* TiO₂ (anatase, 8 f.u.) with Ti partially replaced by 1 Al and 1 P, minimum-energy configuration among those examined, symmetry P1, at zero applied stress: r2SCAN+rVV10 (remark: not checked against measurements) smallest lattice constant 3.644 Å, second-largest lattice parameter 3.852 Å, max(a, b, c) 9.594 Å, cell volume per formula unit 33.66 Å³, maximum displacement d_max from ideal sites 0.61 Å
* elemental silicon, pair made of Zn on a lattice site and a Fe interstitial, charge 0, spin 2, about Cs symmetry, nucleus: Si with 3 Si at 2.35 to 2.39 Å, 1 Zn at 2.47 Å and 1 Fe at 2.56 Å, 2.56 Å from the atom with the most spin, mean of 2 alike: r2SCAN on HSE06 geometries local spin population from Voronoi analysis 0.127 electrons
* Ru_6/IrO₂(110) (clean surface), lowest-lying isomer found, unreacted with the support: PBEsol (remark: the same calculation in r2SCAN+rVV10 missed its lab check; the thin slab distorts) energy per atom relative to the bulk metal 1.40 eV, E_bind per atom, free-atom reference (positive = stable) 6.37 eV, splitting energy into 4-atom + 2-atom adsorbed clusters 1.97 eV, splitting energy into 3-atom + 3-atom adsorbed clusters 3.43 eV
* bare Ru(0001) surface, RuO4 adsorbed on a full inhibitor layer of bis(dimethylamino)dimethylsilane (bound by SiMe2(NMe2)2 → SiC6H17N2* + ½ H2; 1.9 per nm²), 1.57 nm² of surface per supercell: r2SCAN+rVV10 (remark: not checked against measurements; the adsorbed precursor is ionized, so this holds only at about one per cell) E_ads of the molecule (negative = bound) -1.58 eV
* hydroxylated anatase TiO2(001), with 4.7 terminal OH per nm², C atom (in C2F3O2; bonded to 3 F and C) of the adsorbed product of the step OH* + CF3COOH → O2CCF3* + H2O, coverage 0.78 per nm²: PBEsol ΔSCF on r2SCAN+rVV10 geometries (remark: its lab check passed, but had no case like this; the real surface's full reconstruction is left out; the product may have lower forms) carbon 1s ionisation energy referred to the adsorbate-free surface's vacuum level after calibration against a single measured line 297.36 eV
* Be-doped rock-salt MgO (2 Be replacing Mg in 16 formula units), single SQS, zero stress, space group Cm: r2SCAN+rVV10 (remark: not checked against measurements) average Be–ligand bond length 1.627 Å, minimum bond length around Be 1.595 Å, Be effective coordination number 3, maximum atomic displacement of Be relative to its ideal position 0.78 Å, average Mg–ligand bond length 2.083 Å, minimum bond length around Mg 1.988 Å
* the reaction Co(acac)* + H* → Co* + Hacac* on Al/Co-terminated CoAl(110), Hacac: acetylacetone (enol), acac: acetylacetonate: RPBE//rev-vdW-DF2 (remark: this method puts whole depositions too far uphill; the program warned about an electronic state; may include the slab's own magnetism) reaction energy at infinite separation of the adsorbed species 1.14 eV
* gaseous C2F5Br⁺, doublet, cation of: bromopentafluoroethane: ωB97X-D3(BJ) r_min(C–F bond) 1.281 Å, r_max(C–F) 1.327 Å, carbon–carbon distance 1.570 Å, bond length between C and Br 2.210 Å
* a-InGaZnO (In:Ga:Zn = 10:1:1), O atom (bonded to 3 In and 1 Ga; 3.51 Å from the defect) at interstitial H (charge +1; as a hydroxyl; nearest metals In at 2.6 Å, In at 2.6 Å, In at 3.0 Å, In at 3.1 Å and In at 3.2 Å): r²SCAN (remark: not checked against measurements; a learned potential made the glass; includes a lasting rearrangement of the glass; without the cell's charged background, about 0.2 eV higher per unit of positive charge; with the core hole its sign may differ) initial-state chemical shift of the O 1s binding energy from its mean in the defect-free film 0.52 eV, initial-state contribution to the O 1s binding energy shift, referenced to the same atom with no defect present 0.31 eV
* bare NiAl(110), Cl atom (bonded to Al and Ni of the surface) of reacted SiMe2Cl2 (split into C2H6ClSi (on Al and Ni) and Cl (on Al and Ni)), coverage 1.08 per nm²: r2SCAN on r2SCAN+rVV10 geometries (remark: other products may be lower) Cl Bader charge (ground state) -0.74 e, net Bader charge of the core-ionized chlorine atom, core-hole charge included -0.12 e, increase in the adsorbate's Bader electron population with the core hole (an overestimate of the charge transfer) 0.45
* HfO₂ in the polar orthorhombic Pca2_1 structure with Ce replacing 6.25% of the cations, the dopants filling adjacent (001) cation planes of the polar phase in turn, zero external stress, Hf₃₀Ce₂O₆₄ periodic cell, one domain, index 1 for the long axis and 3 for the polar axis, pointing along P relative to fluorite: HSE06 (remark: not checked against measurements) piezoelectric strain constant d33 -1.8 pm/V, piezoelectric strain constant d31 -4.0 pm/V, piezoelectric strain constant d32 -1.6 pm/V, piezoelectric strain constant d15 -3.4 pm/V, piezoelectric strain constant d24 5.6 pm/V, clamped-film piezoelectric coefficient d33,f along c -3.40 pm/V
* H-free amorphous silicon oxycarbide with 9 at.% C (Si₄₂C₁₀O₆₄ model), reaction Si-C + HF → Si-F + H-C of one molecule with one Si-C bond, at one 1.98 Å bond picked for a low product, with the attacked Si bonded to 3 O and 1 C, and the leaving C to 4 Si at angles of 108°, 108° and 120° to the bond: r2SCAN on r2SCAN+rVV10 geometries (remark: barely checked against measurements; the glass is a bond-switching model; probably about 0.2 eV too low, to judge by coupled cluster on molecules) saddle-point energy (isolated molecule + pristine glass taken as zero) 1.57 eV, E_TS − E(lowest state of the molecule beside the bond) 2.05 eV
* Be + Ca system (two neutral atoms in free space), lowest state found, E(AB) − E(A) − E(B): scalar-relativistic r2SCAN (remark: not checked against measurements) pair potential V(r) at r = 2.2 Å 0.632 eV, pair potential V(r) at r = 2.4 Å 0.128 eV, pair potential V(r) at r = 2.6 Å -0.065 eV, pair potential V(r) at r = 2.8 Å -0.234 eV
* gas-phase reaction As(iPr)Cl2 → AsCl2 + iPr: ωB97M(2)//PBE0-D3(BJ) bond dissociation enthalpy at 298 K 257.2 kJ mol⁻¹
* Sm-type metallic lithium: RPBE + Boltzmann transport electron mean free path λ along a at 295 K, from the ρλ product and the phonon-limited resistivity 10.2 nm, electron mean free path in the c direction at 295 K, as the ρλ product over the electron-phonon resistivity 10.6 nm, λ_e along a (current-weighted, T = 295 K) 10.9 nm, λ_e along c (current-weighted, T = 295 K) 11.3 nm
* gas-phase reaction Se(CF3)2 → Se(CF3) + CF3: a collision-limit estimate on r2SCAN-D4//PBE0-D3(BJ) (remark: not checked against measurements) maximum possible log10 k∞ at 200 °C, k∞ in s⁻¹ -8.1, maximum possible log10 k∞ at 300 °C, k∞ in s⁻¹ -3.3, maximum possible log10 k∞ at 400 °C, k∞ in s⁻¹ 0.1